Calculated properties

the conversion of adsorbed CH2CHC(O)CHCHCHCH and adsorbed oxygen into adsorbed CH2CHC(O)CHCHCHC and adsorbed OH on Ni(111) was studied in harmonic transition-state theory on rev-vdW-DF2 (remark: this method missed its lab check on barriers; close to its periodic image, so may depend on the cell's size), where its log10 of the forward rate constant in s⁻¹ (200 °C, per site at unit coverages) equals 0.8, its log10 of the forward rate constant in s⁻¹ (300 °C, per site at unit coverages) equals 3.0, its log10 of the forward rate constant in s⁻¹ (400 °C, per site at unit coverages) equals 4.5 and its log10 of the backward rate constant in s⁻¹ (300 °C, per site at unit coverages) equals 4.2.